Relaxed structures from a DFT study of these cases:
- an O vacancy with added N near the interface of amorphous HfO2 on amorphous SiO2
- an O vacancy near the interface of amorphous HfO2 on amorphous SiO2

They can include metastable forms and reference structures, such as a clean host or a free molecule. Learned potentials proposed many of the starting structures, and made any amorphous part.

A periodic cell (Hf40NO149Si35, net moment 1 μB), relaxed in HSE06:
225
Lattice="11 0 0 0 11 0 0 0 24.3671" pbc="T T T"
O 7.029 3.684 0.077
Si 7.988 2.373 0.195
Hf 8.042 7.351 0.164
Hf 3.332 10.767 0.225
O 1.207 3.269 0.564
O 0.81 8.752 0.57
O 7.023 1.261 0.937
Hf 4.337 7.603 0.899
O 9.302 2.805 1.083
Hf 10.597 4.617 1.154
O 6.248 8.014 1.221
O 1.662 0.267 1.28
O 9.03 8.711 1.414
Hf 10.837 10.414 1.392
O 8.728 5.828 1.509
Hf 7.268 10.083 1.487
O 3.999 0.901 1.872
O 3.477 9.293 1.864
O 9.014 0.141 1.979
Hf 2.242 2.105 2.068
O 0.661 5.857 2.292
O 4.167 3.388 2.532
O 3.45 6.709 2.472
Hf 5.655 1.959 2.704
O 0.159 1.373 2.905
O 5.843 10.8 2.934
O 7.381 3.012 2.982
O 0.204 9.12 2.997
Hf 9.242 1.874 3.106
O 9.825 4.114 3.229
Hf 7.915 4.961 3.232
Hf 1.634 7.621 3.227
O 7.543 9.136 3.309
O 1.508 3.443 3.41
Hf 9.339 8.284 3.419
Hf 3.731 10.459 3.497
O 5.996 5.507 3.641
Hf 4.026 5.097 3.683
O 2.547 1.01 3.914
Hf 0.399 4.976 4.327
O 8.355 6.669 4.343
O 8.187 0.586 4.367
O 10.926 7.093 4.404
O 2.761 8.76 4.451
O 5.35 1.691 4.632
O 2.204 5.973 4.588
Hf 6.677 10.1 4.852
Hf 1.125 1.963 4.993
O 10.005 2.313 5.17
O 4.688 10.166 5.211
O 3.891 3.891 5.325
O 9.291 9.082 5.318
O 7.665 4.426 5.442
O 6.158 8.175 5.459
O 4.497 6.289 5.575
O 0.292 0.157 5.694
Hf 6.562 6.231 5.698
O 1.284 3.869 5.818
O 10.193 5.288 6.022
Hf 9.207 0.336 6.085
Hf 4.129 8.366 6.134
Hf 9.841 7.288 6.217
Hf 4.455 2.204 6.343
O 2.433 1.642 6.614
Hf 9.102 3.609 6.577
Hf 2.76 5.148 6.587
O 7.309 10.649 6.696
O 8.066 6.781 7.07
O 0.47 8.028 7.13
O 8.387 1.829 7.16
Hf 0.832 10.066 7.236
O 2.78 9.696 7.344
O 3.154 7.013 7.44
O 4.888 0.559 7.524
O 5.923 2.882 7.591
O 9.818 10.31 7.767
O 3.436 3.682 7.937
O 5.085 8.729 7.898
O 0.021 3.043 8.015
O 1.269 5.5 8.038
O 5.846 5.769 8.089
Hf 6.765 0.973 8.227
Hf 1.842 2.241 8.502
O 8.819 4.247 8.482
O 0.907 0.452 8.691
Hf 1.688 7.406 8.792
Hf 4.028 10.333 8.942
Hf 7.805 6.025 8.957
Hf 5.13 4.004 9.238
Hf 10.837 4.624 9.242
O 9.804 6.486 9.263
Hf 4.921 7.367 9.352
O 3.341 1.267 9.504
O 8.437 1.09 9.65
O 0.443 8.928 9.581
O 6.07 10.456 9.58
O 3.205 8.476 9.667
Hf 10.118 10.794 9.736
O 6.949 7.59 9.823
O 3.822 5.778 9.932
O 5.984 2.201 10.042
O 6.896 4.612 10.19
O 1.404 3.535 10.281
O 1.093 6.268 10.502
Hf 7.991 2.89 10.572
O 9.09 9.258 10.655
O 9.857 3.676 10.884
Hf 10.429 7.66 10.901
O 4.004 3.626 11.003
Hf 7.085 9.363 10.973
O 10.848 0.902 11.143
O 5.141 8.344 11.319
O 3.889 10.577 11.27
Hf 4.205 1.654 11.388
Hf 2.614 5.056 11.446
Hf 0.292 2.611 11.899
O 9.056 6.548 11.92
Si 4.181 9.311 12.226
O 7.34 10.87 12.188
O 2.387 1.879 12.351
O 7.871 2.413 12.432
O 0.358 7.928 12.586
O 5.447 1.566 12.899
N 7.279 8.228 12.928
O 1.042 4.345 12.978
O 3.505 5.883 13.007
O 2.922 8.687 13.025
Si 7.005 1.184 13.053
Si 8.429 6.988 13.319
O 5.158 9.769 13.469
Si 1.858 1.424 13.849
O 0.339 1.92 13.784
O 1.964 10.852 14.007
Si 0.061 7.617 14.127
O 7.729 5.803 14.153
Si 6.149 8.7 14.161
O 9.672 4.136 14.303
O 9.452 7.778 14.307
Si 0.263 4.564 14.431
Si 4.344 6.034 14.368
O 5.376 7.308 14.381
Si 2.299 9.347 14.384
O 7.447 0.931 14.587
O 5.094 4.612 14.614
O 0.433 6.149 14.643
O 2.807 2.148 14.913
O 0.964 8.653 14.957
Si 8.42 4.736 15.162
O 7.06 9.404 15.298
O 3.371 9.31 15.588
O 3.507 6.298 15.747
O 7.237 3.794 15.771
O 0.739 3.906 15.828
Si 7.668 10.871 15.759
Si 5.62 3.906 15.979
O 4.953 2.458 16.285
O 9.211 10.924 16.272
Si 3.406 2.005 16.402
O 9.125 5.466 16.416
O 3.116 0.526 16.946
O 0.312 1.46 16.853
O 6.825 0.285 17.062
Si 0.91 2.966 17.125
Si 3.357 9.951 17.065
O 5.084 4.82 17.225
Si 4.239 6.213 17.198
O 2.51 2.933 17.383
O 5.375 7.339 17.431
Si 10.023 0.677 17.465
O 4.776 9.815 17.74
Si 8.964 5.731 17.991
O 2.361 9.108 18.012
Si 6.171 10.379 18.204
O 9.165 1.824 18.251
O 3.137 6.519 18.341
O 7.671 6.584 18.269
O 0.177 3.48 18.482
O 10.241 6.544 18.523
Si 6.47 7.538 18.603
O 7.031 9.056 18.56
O 10.408 10.604 18.617
O 8.735 4.348 18.779
Si 9.707 3.113 19.079
Si 2.618 7.893 19.06
O 5.979 0.278 19.507
O 1.248 7.574 19.781
Si 10.701 7.228 19.902
O 5.908 7.136 20.068
Si 9.914 10.212 20.112
O 3.657 8.391 20.212
O 9.908 8.605 20.226
O 8.432 10.765 20.419
Si 7.032 0.509 20.689
O 9.68 2.876 20.693
O 7.217 2.094 20.815
O 10.482 6.175 21.118
Si 4.732 7.557 21.094
O 10.907 10.898 21.194
Si 8.364 2.858 21.646
O 3.949 6.275 21.69
O 7.811 4.325 22.016
O 6.354 10.95 22.028
O 5.416 8.483 22.255
Si 0.44 0.342 22.645
O 1.009 1.875 22.593
O 1.022 7.525 22.642
O 5.205 4.226 22.666
Si 10.661 6.59 22.676
O 2.601 4.117 22.777
Si 3.883 5.146 22.865
Si 6.149 9.717 23.013
O 1.74 10.294 22.957
O 8.546 2.054 23.057
Si 6.689 4.626 23.154
O 9.413 7.449 23.157
Si 1.979 2.81 23.513
O 6.778 6.152 23.58
Si 1.593 8.697 23.556
O 10.777 5.346 23.713
O 7.512 9.331 23.795
O 10.47 0.053 23.87
O 3.187 8.626 23.854
O 3.105 1.808 24.113
O 3.931 5.929 24.267
O 5.279 10.264 24.281

A periodic cell (Hf40NO149Si35, charge -1), relaxed in HSE06:
225
Lattice="11 0 0 0 11 0 0 0 24.3671" pbc="T T T"
O 7.031 3.681 0.069
Si 7.986 2.368 0.193
Hf 8.04 7.343 0.175
Hf 3.34 10.77 0.222
O 1.213 3.262 0.563
O 0.825 8.757 0.598
O 7.017 1.26 0.928
Hf 4.332 7.599 0.898
O 9.298 2.797 1.083
Hf 10.583 4.606 1.159
O 6.244 8.006 1.213
O 1.671 0.275 1.267
O 9.024 8.706 1.414
Hf 10.839 10.437 1.42
O 8.722 5.823 1.521
Hf 7.261 10.083 1.487
O 4 0.906 1.871
O 3.5 9.302 1.853
O 8.996 0.137 1.979
Hf 2.242 2.103 2.078
O 0.657 5.843 2.285
O 4.15 3.388 2.536
O 3.444 6.708 2.466
Hf 5.647 1.962 2.718
O 0.137 1.324 2.881
O 5.846 10.806 2.937
O 7.376 3.009 2.987
O 0.192 9.126 3.006
Hf 9.231 1.867 3.119
O 9.818 4.103 3.228
Hf 1.619 7.615 3.222
Hf 7.91 4.962 3.268
O 7.527 9.124 3.302
O 1.473 3.413 3.412
Hf 9.328 8.282 3.422
Hf 3.733 10.456 3.497
Hf 4.026 5.103 3.695
O 5.993 5.503 3.655
O 2.531 0.996 3.911
Hf 0.391 4.964 4.329
O 8.183 0.577 4.372
O 8.361 6.67 4.356
O 10.921 7.088 4.39
O 2.761 8.758 4.425
O 5.33 1.699 4.635
O 2.194 5.966 4.575
Hf 6.678 10.078 4.863
Hf 1.124 1.945 5.017
O 10.009 2.303 5.165
O 4.691 10.16 5.206
O 3.881 3.887 5.321
O 9.274 9.084 5.313
O 7.671 4.428 5.455
O 6.149 8.156 5.462
O 4.482 6.281 5.578
O 0.291 0.149 5.735
O 1.279 3.863 5.814
Hf 6.547 6.217 5.754
O 10.191 5.285 6.016
Hf 9.203 0.323 6.097
Hf 4.11 8.368 6.138
Hf 9.836 7.283 6.212
Hf 4.455 2.21 6.365
O 2.43 1.65 6.623
Hf 9.114 3.595 6.604
Hf 2.75 5.143 6.59
O 7.3 10.639 6.7
O 8.073 6.799 7.079
O 0.459 8.023 7.117
O 8.376 1.822 7.151
O 2.773 9.713 7.326
Hf 0.821 10.059 7.296
O 3.114 7.018 7.409
O 4.884 0.559 7.521
O 5.922 2.881 7.607
O 9.79 10.313 7.786
O 3.439 3.685 7.933
O 5.073 8.72 7.883
O 0.004 3.053 8
O 1.265 5.483 8.039
O 5.867 5.774 8.052
Hf 6.755 0.946 8.258
Hf 1.834 2.244 8.517
O 8.816 4.262 8.486
O 0.874 0.48 8.719
Hf 1.671 7.398 8.791
Hf 7.816 6.055 8.973
Hf 4.049 10.331 8.961
Hf 5.129 4.012 9.243
Hf 10.829 4.626 9.25
O 9.822 6.495 9.257
Hf 4.921 7.38 9.36
O 3.338 1.272 9.495
O 0.447 8.938 9.547
O 8.443 1.142 9.644
O 3.183 8.473 9.63
O 6.049 10.458 9.588
O 6.946 7.613 9.804
Hf 10.071 10.817 9.758
O 3.838 5.77 9.916
O 5.975 2.216 10.059
O 6.888 4.635 10.185
O 1.396 3.524 10.272
O 1.104 6.265 10.506
Hf 7.971 2.913 10.6
O 9.1 9.261 10.664
O 9.854 3.672 10.888
Hf 10.439 7.673 10.923
O 3.992 3.623 11.003
Hf 7.102 9.295 11.119
O 10.828 0.892 11.179
O 5.076 8.339 11.263
O 3.857 10.582 11.27
Hf 4.208 1.648 11.391
Hf 2.623 5.064 11.457
Hf 0.292 2.61 11.9
O 9.103 6.551 11.913
O 7.336 10.993 12.072
Si 4.182 9.31 12.216
O 2.383 1.868 12.35
O 7.828 2.5 12.472
O 0.386 7.935 12.596
O 5.422 1.587 12.923
N 7.317 8.232 12.89
Si 6.991 1.218 13.04
O 1.069 4.336 12.966
O 3.517 5.898 13.004
O 2.931 8.7 13.036
Si 8.408 7.046 13.287
O 5.22 9.752 13.4
Si 1.855 1.421 13.85
O 0.342 1.938 13.792
O 1.932 10.85 14.016
O 7.734 5.816 14.121
Si 0.085 7.59 14.136
Si 6.232 8.662 14.084
O 9.697 4.164 14.29
O 9.495 7.694 14.339
Si 0.291 4.564 14.425
Si 4.36 6.064 14.37
O 5.359 7.339 14.431
Si 2.298 9.349 14.39
O 7.455 0.904 14.556
O 5.095 4.628 14.607
O 0.532 6.135 14.64
O 2.814 2.135 14.914
O 0.981 8.637 14.972
Si 8.429 4.77 15.128
O 7.025 9.393 15.319
O 3.382 9.339 15.584
Si 7.655 10.843 15.735
O 7.252 3.813 15.751
O 0.744 3.89 15.825
O 3.501 6.287 15.752
Si 5.636 3.922 15.961
O 4.964 2.473 16.275
O 9.201 10.915 16.267
Si 3.422 2.01 16.398
O 9.13 5.477 16.406
O 0.314 1.446 16.855
O 6.827 0.294 17.048
O 3.143 0.537 16.967
Si 0.916 2.953 17.119
Si 3.372 9.958 17.065
O 5.103 4.826 17.22
Si 4.245 6.213 17.192
O 2.516 2.93 17.381
O 5.376 7.34 17.445
Si 10.014 0.668 17.453
O 4.78 9.809 17.758
Si 8.97 5.732 17.976
O 2.369 9.109 18.007
O 9.163 1.818 18.246
Si 6.183 10.382 18.187
O 3.143 6.516 18.343
O 7.683 6.588 18.281
O 0.183 3.467 18.479
O 10.25 6.538 18.523
Si 6.479 7.544 18.602
O 7.043 9.061 18.558
O 10.405 10.603 18.616
O 8.744 4.348 18.767
Si 9.708 3.109 19.067
Si 2.625 7.893 19.053
O 5.992 0.283 19.494
O 1.254 7.577 19.78
Si 10.708 7.225 19.9
O 5.921 7.145 20.073
Si 9.918 10.209 20.112
O 3.66 8.389 20.211
O 9.914 8.602 20.225
O 8.437 10.763 20.425
Si 7.034 0.505 20.682
O 9.678 2.874 20.684
O 7.216 2.089 20.818
O 10.492 6.177 21.121
Si 4.735 7.556 21.091
O 10.907 10.893 21.201
Si 8.366 2.856 21.642
O 3.952 6.27 21.682
O 7.812 4.322 22.009
O 6.352 10.939 22.017
O 5.411 8.478 22.26
O 1.005 1.87 22.597
Si 0.436 0.336 22.654
O 5.205 4.222 22.66
Si 10.656 6.585 22.683
O 1.015 7.524 22.663
O 2.601 4.113 22.771
Si 3.883 5.142 22.859
Si 6.152 9.712 23.01
O 1.736 10.289 22.963
O 8.551 2.054 23.054
Si 6.69 4.624 23.149
O 9.405 7.441 23.159
Si 1.983 2.804 23.512
O 6.779 6.148 23.575
Si 1.59 8.697 23.575
O 10.767 5.337 23.715
O 7.513 9.325 23.792
O 10.469 0.048 23.882
O 3.188 8.623 23.852
O 3.12 1.803 24.088
O 3.929 5.926 24.26
O 5.286 10.269 24.275

A periodic cell (Hf40NO149Si35, charge +1), relaxed in HSE06:
225
Lattice="11 0 0 0 11 0 0 0 24.3671" pbc="T T T"
O 7.041 3.655 0.116
Hf 7.999 7.349 0.141
Si 8.011 2.35 0.174
Hf 3.264 10.737 0.23
O 0.744 8.645 0.483
O 1.137 3.256 0.583
O 7.059 1.228 0.934
Hf 4.315 7.586 0.886
O 9.322 2.789 1.063
Hf 10.579 4.652 1.127
O 6.222 8.046 1.223
O 1.567 0.218 1.317
Hf 10.787 10.263 1.281
O 9.022 8.688 1.413
O 8.712 5.822 1.476
Hf 7.296 10.088 1.497
O 3.959 0.88 1.869
O 3.431 9.268 1.861
O 9.08 0.134 1.991
Hf 2.195 2.087 2.078
O 0.653 5.877 2.298
O 4.22 3.369 2.507
O 3.458 6.708 2.496
Hf 5.672 1.946 2.673
O 5.838 10.787 2.909
O 0.231 1.549 3.009
O 7.404 2.99 2.977
O 0.212 9.07 2.964
Hf 9.284 1.892 3.095
O 9.838 4.132 3.216
Hf 7.9 4.952 3.186
Hf 1.645 7.603 3.238
O 7.589 9.179 3.334
O 1.648 3.531 3.429
Hf 9.353 8.27 3.458
Hf 3.72 10.464 3.477
O 5.992 5.483 3.606
Hf 4.019 5.056 3.653
O 2.577 1.024 3.945
Hf 0.411 4.983 4.33
O 8.345 6.649 4.323
O 8.227 0.603 4.37
O 10.942 7.085 4.448
O 2.748 8.781 4.472
O 5.409 1.662 4.622
O 2.221 5.989 4.627
Hf 6.677 10.15 4.842
Hf 1.147 2.004 5
O 10.012 2.362 5.213
O 4.678 10.188 5.205
O 3.928 3.872 5.332
O 7.639 4.423 5.427
O 6.166 8.194 5.392
O 9.344 9.053 5.356
O 4.532 6.289 5.554
O 0.306 0.19 5.662
Hf 6.61 6.246 5.679
O 1.31 3.883 5.84
O 10.202 5.28 6.041
Hf 4.156 8.364 6.05
Hf 9.231 0.374 6.089
Hf 4.491 2.175 6.319
Hf 9.893 7.288 6.29
O 2.469 1.62 6.65
Hf 9.057 3.656 6.567
Hf 2.812 5.131 6.571
O 7.334 10.684 6.687
O 8.087 6.799 7.111
O 0.543 8.067 7.143
O 8.439 1.849 7.207
Hf 0.868 10.107 7.193
O 3.354 6.968 7.515
O 2.773 9.568 7.474
O 4.896 0.567 7.556
O 5.963 2.857 7.581
O 5.152 8.803 7.77
O 9.884 10.334 7.772
O 3.482 3.662 7.972
O 1.339 5.598 7.98
O 5.962 5.69 8.026
O 0.157 3.043 8.102
Hf 6.801 0.996 8.227
O 8.897 4.303 8.493
Hf 1.942 2.226 8.556
O 0.976 0.447 8.685
Hf 1.809 7.49 8.77
Hf 4.968 7.262 9.011
Hf 4.106 10.295 8.96
Hf 7.896 6.074 9.069
O 9.915 6.567 9.118
Hf 10.954 4.668 9.211
Hf 5.201 3.967 9.261
O 6.127 10.443 9.547
O 3.371 1.157 9.64
O 0.543 8.963 9.631
O 8.481 1.085 9.666
Hf 10.214 10.882 9.728
O 6.812 7.658 9.768
O 3.458 8.425 9.773
O 3.967 5.755 9.958
O 6.046 2.192 10.059
O 6.96 4.605 10.193
O 1.496 3.626 10.337
O 1.194 6.314 10.413
Hf 8.083 2.9 10.583
O 9.169 9.336 10.642
Hf 10.454 7.684 10.778
O 9.91 3.788 10.893
Hf 7.186 9.452 10.917
O 4.073 3.617 11.041
O 10.901 1.054 11.103
Hf 2.733 5.132 11.443
Hf 4.258 1.658 11.475
O 8.7 6.662 11.459
O 4.205 10.486 11.469
Hf 0.352 2.744 11.935
O 5.567 8.239 12.009
O 7.269 10.899 12.179
O 2.439 1.938 12.401
O 7.953 2.402 12.437
O 0.338 7.594 12.486
Si 4.332 9.377 12.609
N 6.849 8.234 12.792
Si 8.105 6.924 12.931
O 5.507 1.647 12.987
Si 7.053 1.212 13.091
O 1.014 4.46 13.072
O 3.569 5.973 13.053
O 2.958 8.706 13.125
O 0.355 1.993 13.796
O 7.623 5.665 13.804
O 9.183 7.747 13.84
Si 1.857 1.458 13.877
O 5.147 9.839 13.939
O 1.914 10.875 13.905
Si 10.814 7.575 13.991
O 9.627 4.161 14.377
Si 6.195 8.69 14.397
Si 2.08 9.367 14.362
Si 0.203 4.636 14.51
Si 4.323 6.067 14.479
O 7.55 0.874 14.585
O 5.007 4.61 14.672
O 5.423 7.301 14.675
O 0.619 8.777 14.697
O 0.184 6.234 14.772
O 2.818 2.087 14.981
Si 8.302 4.823 15.048
O 7.341 9.312 15.327
O 7.188 3.841 15.715
O 2.971 9.28 15.679
Si 7.883 10.828 15.745
O 3.442 6.298 15.837
O 0.725 3.986 15.893
Si 5.585 3.906 16.016
O 9.443 10.924 16.163
O 4.98 2.434 16.328
O 8.799 5.79 16.251
Si 3.428 1.999 16.472
O 0.433 1.494 16.863
O 7.121 0.212 17.1
O 3.132 0.548 17.084
Si 3.382 9.968 17.064
Si 0.961 3.019 17.167
O 4.965 9.856 17.217
O 5.055 4.81 17.271
Si 4.167 6.179 17.297
Si 10.146 0.677 17.425
O 2.563 3.008 17.399
O 5.275 7.316 17.602
Si 8.866 5.792 17.868
Si 6.211 10.339 18.08
O 9.239 1.795 18.182
O 2.6 9.168 18.204
O 3.061 6.472 18.443
O 10.169 6.567 18.414
O 0.219 3.478 18.536
O 8.761 4.303 18.455
O 7.596 6.516 18.456
O 6.938 9.006 18.63
O 10.467 10.578 18.572
Si 6.401 7.491 18.74
Si 9.694 3.124 18.99
Si 2.612 7.873 19.166
O 5.886 0.249 19.363
O 1.143 7.652 19.706
Si 10.61 7.24 19.815
Si 9.867 10.209 20.036
O 5.872 7.11 20.214
O 9.792 8.602 20.151
O 8.388 10.812 20.262
O 3.585 8.307 20.395
Si 6.942 0.453 20.567
O 9.522 2.942 20.6
O 7.087 2.031 20.81
O 10.405 6.184 21.038
Si 4.686 7.479 21.236
O 10.84 10.873 21.153
Si 8.242 2.837 21.593
O 3.911 6.172 21.767
O 6.297 10.771 21.866
O 7.671 4.289 21.996
O 5.37 8.363 22.43
O 0.976 7.507 22.541
Si 0.375 0.301 22.602
O 0.926 1.842 22.596
Si 10.605 6.58 22.603
O 2.522 4.07 22.808
O 5.129 4.134 22.804
O 1.685 10.265 22.933
O 8.509 2.053 23.012
Si 3.814 5.068 22.951
Si 6.1 9.693 23.014
O 9.352 7.427 23.113
Si 6.624 4.58 23.204
Si 1.885 2.77 23.531
Si 1.558 8.649 23.484
O 6.719 6.105 23.64
O 10.747 5.354 23.668
O 3.136 8.596 23.85
O 7.475 9.36 23.813
O 10.391 10.984 23.81
O 3.001 1.773 24.154
O 5.205 10.331 24.212
O 3.849 5.882 24.337
